First-principles data

[r2SCAN] calcium manganese palladium germanide (Ca2MnPd4Ge3) (space group P-4m2): total magnetic moment per atom = 0.00 μB per atom
[r2SCAN] YMn6Al6 intermetallic (space group Imm2): B_0 = 88 GPa
[r2SCAN+U] weberite-type GaCoAg2F7: crystallographic density D_x = 5.47 g/cm³
[r2SCAN + spin-orbit coupling] SrOHCl (space group P6_3mc): spin-orbit-induced spin splitting in the valence band = 0.00 meV, conduction-electron spin splitting = 0.00 meV